Computed values

We ran revPBE on B20 FeSi (+2.4% uniaxial strain parallel to [001]) and found that its lowest optical phonon at the zone centre (negative if imaginary) is 208.4 cm⁻¹.
We ran PBEsol on InGa2AlS6 (R3) and found that its lowest optical phonon at the zone centre (negative if imaginary) is 74.53 cm⁻¹.
When MgCd3Zn4O8 (Pm) is calculated with MACE-MPA-0 (machine-learned potential), the lowest optical phonon at the zone centre (negative if imaginary) is 43.11 cm⁻¹.
When a two-dimensional (2D) nanosheet of BP is calculated with LDA, the lowest optical phonon at the zone centre (negative if imaginary) is 304.3 cm⁻¹.
We ran r2SCAN on orthorhombic In2AlGaP3As (Pmm2) (at p = 1 GPa) and found that its lowest optical phonon at the zone centre (negative if imaginary) is 67.41 cm⁻¹, its mean electronic relative permittivity is 9.280 and its long-wavelength refractive index (mean over directions) is 3.046.
When La2NiAlO6 (P4/mmm) is calculated with CHGNet 0.3.0 (machine-learned potential), the lowest optical phonon at the zone centre (negative if imaginary) is 51.11 cm⁻¹.
We ran PBE+D3(BJ) on tetragonal CaSnO2 (P4mm) (cell parameters taken from PbSnO2) and found that its lowest optical phonon at the zone centre (negative if imaginary) is 154.7 cm⁻¹.
When CdTe (+2% biaxial strain parallel to (111)) is calculated with PBEsol, the lowest optical phonon at the zone centre (negative if imaginary) is 135.1 cm⁻¹.
When trigonal ordered Ga0.5Al0.5P (P3m1) (cell parameters taken from GaAlAs2) is calculated with PET-MAD-S 1.6 (machine-learned potential), the lowest optical phonon at the zone centre (negative if imaginary) is 73.80 cm⁻¹.
When trigonal HgSiNBi (P3m1) is calculated with optB88-vdW, the lowest optical phonon at the zone centre (negative if imaginary) is 33.27 cm⁻¹.
When rhombohedral Sr2CaGa3Si3H3 (R3) is calculated with PET-OMat-S+D3(BJ) (machine-learned potential), the lowest optical phonon at the zone centre (negative if imaginary) is 99.35 cm⁻¹.
When 1T-PtTe2 is calculated with LDA, the lowest optical phonon at the zone centre (negative if imaginary) is 100.9 cm⁻¹.